Simulation summary

Crystal & Space group & measured & Method & Result \\
\hline
Ga4As3P & P-43m & GaP0.25As0.75 (alloy, F-43m): electron mobility 700 cm²/(V s) (single crystal, film, 1e+18 carriers per cm³, 300 K, epitaxial, n-type, Se or Te doped) & AMSET in r2SCAN & electron mobility μ_e (T = 300 K) 4633 cm² V⁻¹ s⁻¹; 300 K hole drift mobility 212 cm² V⁻¹ s⁻¹ \\
beta-Sn & - & band gap 0 eV (a metal, no gap) & r²SCAN & calculated band gap E_g 0.0 eV \\